{"formula": "KIrF6", "sg": "R-3m", "case": "(11-20) surface, 11.4 Å film", "xc": "PBEsol", "largest spin moment on one atom [μB]": 1.007}
{"formula": "CsSe4TlY2(11-20)", "sg": "P-6m2", "case": "8.3 Å thin film", "xc": "PBEsol", "surface energy [J/m²]": 0.53}
{"formula": "Ag7Cu2", "sg": "P-1", "case": "(100) surface, 9.6 Å film", "xc": "r2SCAN", "remark": "doubtful: a label or description may not fit the structure that was computed", "surface energy [J/m²]": 1.18}
{"formula": "GeNiPd5Si2(010)", "sg": "Amm2", "case": "5.6 Å thin film", "xc": "HSE03", "work function [eV]": 4.65}